model 2 of the a-SiO2/a-InGaZnO4 interface with a nearby O vacancy and added N, 1.2 Å into the amorphous InGaZnO4 from interface 1 by r²SCAN (remark: one site in one model; the defect moves or rebonds away from this site; a nearby site is lower; a lower state of another sort isn't counted; a lower structure may be missing; an unsure charge correction; its depth differs with its charge; not checked against measurements) → passivation reaction energy referenced to N2 molecules, with the Fermi level at mid-gap of amorphous InGaZnO4 (negative = exothermic) 1.13 eV, passivation reaction energy at the midgap Fermi level of amorphous InGaZnO4, NH3 consumed and 3/2 H2 formed (negative if exothermic) 2.12 eV
O vacancy with added N near the interface of amorphous Al2O3 on β-Ga2O3(-201), 0.7 Å into the amorphous Al2O3 from interface 2 by HSE (remark: one site in one model; a lower structure may be missing; not checked against measurements) → passivation reaction energy (negative if exothermic) exchanging atoms with N2 molecules (Fermi level at mid-gap of β-Ga2O3) 3.12 eV, passivation reaction energy (negative if exothermic) from NH3, releasing 3/2 H2 (Fermi level at mid-gap of β-Ga2O3) 4.23 eV